Task: estimate the HSE06 result for Cd1 Hg1 P4 Si1 Sn1 (Ama2) (remark: doubtful: it includes the strain energy of another functional's geometry).
Answer: Hg₂SnSiP₄–Cd₂SnSiP₄ mixing energy (Ama2 endmembers as reference) -0.561 meV atom⁻¹